r2SCAN+rVV10 with HSE06 band edges predicts that interstitial Si (Si_{i}) in Te-I (best-case growth conditions for incorporation, μ_Si = -0.24 eV with the elemental standard state as zero) (remark: an unsure finite-size correction; a lower state may be missing; the defect may not keep this charge in a larger cell; not checked against measurements) has a charge-state -1 formation energy (EF at the VB maximum) of 2.99 eV.

r2SCAN with HSE06 band edges predicts that interstitial Si (Si_{i}) in rutile MgF2 in P4_2/mnm (best-case growth conditions for incorporation, μ_Si = 0 eV with the elemental standard state as zero) (remark: a lower state may be missing; not checked against measurements) has a charge-state +1 formation energy (EF at the VB maximum) of 0.97 eV, a charge-state 0 formation energy (EF at the VB maximum) of 7.93 eV, a charge-state -1 formation energy (EF at the VB maximum) of 15.83 eV and a charge-state -2 formation energy (EF at the VB maximum) of 24.76 eV.

r2SCAN with HSE06 band edges predicts that interstitial Cu (Cu_{i}) in α-Ga2O3 in R-3c (best-case growth conditions for incorporation, μ_Cu = 0 eV with the elemental standard state as zero) (remark: a lower state may be missing; not checked against measurements) has a charge-state +2 formation energy (EF at the VB maximum) of -2.27 eV, a charge-state +1 formation energy (EF at the VB maximum) of 0.47 eV and a defect formation energy E^f for a mid-gap Fermi level of 2.36 eV.

hybrid DFT (HSE06) gives O-site S (S_{O}) in ordered Hf0.5Zr0.5O2 in Cmmm (Wyckoff site 4j, coordinated by 2 Hf and 1 Zr at an average distance of 2.10 Å, chemical potentials of the pure elements) (remark: an unsure finite-size correction; not checked against measurements) a charge-state +6 formation energy (EF at the VB maximum) of -7.16 eV.

r2SCAN with HSE06 band edges gives O-site Br (Br_{O}) in rock salt MgO (dopant-favourable growth limit, (Δμ_Br, Δμ_O) = (-2.57, -5.95) eV with respect to the elements) (remark: not converged with the cell's size; not checked against measurements) a charge-state +1 formation energy (EF at the VB maximum) of 0.40 eV and a defect formation energy E^f for a mid-gap Fermi level of 3.67 eV.

r2SCAN with HSE06 band edges predicts that interstitial Cr (Cr_{i}) in B4C in Cm (best-case growth conditions for incorporation, μ_Cr = -0.74 eV with the elemental standard state as zero) (remark: a lower state may be missing; an unsure finite-size correction; not checked against measurements) has a charge-state +3 formation energy (EF at the VB maximum) of 2.44 eV, a charge-state +2 formation energy (EF at the VB maximum) of 2.68 eV and a charge-state -4 formation energy (EF at the VB maximum) of 20.14 eV.

hybrid DFT (HSE06) gives Ta on Al's site in α-AlF3 in R-3c (with the pure elements as reservoirs) (remark: a hybrid suits this metal reservoir poorly; not checked against measurements) a charge-state -2 formation energy (EF at the VB maximum) of 24.73 eV.

r2SCAN+rVV10 with HSE06 band edges + a hydrogenic model with r2SCAN's band mass predicts that Mo-site Ta (Ta_{Mo}) in 3R-MoS2 in R3m (dopant-favourable growth limit, (Δμ_Ta, Δμ_Mo) = (-3.19, -2.54) eV with respect to the elements) (remark: not checked against measurements) has a charge-state 0 formation energy (EF at the VB maximum) of 0.12 eV.